DFT results

[r²SCAN] MgCd₂Zn₃S₆ (space group Cm, no. 8), neutral vacancy on the Zn sublattice (site 1 of 3), 36-atom supercell: mean outward NN displacement Δr around the defect = 0.065 angstrom, maximum atomic displacement in the host lattice = 0.186 angstrom